Calculations on a Ga dangling bond (backed by three N) with added F near the interface of SiO2 on the polar faces of Al0.25Ga0.75N (cation-polar (0001) Al0.25Ga0.75N/SiO2 interface #1, site 0.6 Å into Al0.25Ga0.75N) with HSE06 (remark: one site in one model; shallow levels aren't counted; a lower structure may be missing; the passivant also bonds to other atoms) yield a thermodynamically stable charge state for all Fermi levels in the Al0.25Ga0.75N gap of 0.00 e.